Computed values

Task: estimate the PBE0-D3(BJ) result for the gas-phase reaction BiH → Bi + H (remark: spin-orbit coupling is treated only roughly).
Answer: Bi-H distance to the leaving ligand in the reactant 1.792 Å, total Wiberg-Mayer bond order to the leaving ligand 0.99, relaxed force constant of the bond that breaks 194 N/m, Bader charge on the leaving ligand in the reactant -0.29 e and electronic dissociation energy to unrelaxed fragments 231 kJ/mol